Within DFT-HSE06, Cs4Na2Tl2Pb7 (space group C2) is found to have a calculated minimum vertical gap between the valence and conduction bands of 1.27 eV.